{"compound": "MnPd", "space_group": "P4/mmm", "method": "rMS-RPBEl", "magnetization M [Bohr magnetons per atom]": 0.0}
{"compound": "Ag2Cu2O3", "space_group": "I41/amd", "system": "at 9 GPa", "method": "WC", "remark": "doubtful", "magnetization M [Bohr magnetons per atom]": 0.0}
{"compound": "SrRuFeO6", "space_group": "P-31c", "system": "-3% biaxial strain in the (0001) plane", "method": "GGA-PBEsol", "remark": "doubtful", "magnetization M [Bohr magnetons per atom]": 0.0}
{"compound": "MnRh2In", "space_group": "P4/mmm", "system": "-2% biaxial strain in the (001) plane", "method": "AM05", "magnetization M [Bohr magnetons per atom]": 1.1}